Task: estimate the DFT-r2SCAN result for Mg on Ga's site next to Sc on Ga's site in wurtzite GaN (P63mc).
Answer: lowest energy found relative to the nearest pair (charge -1, 4.5 Å apart) 0.00 eV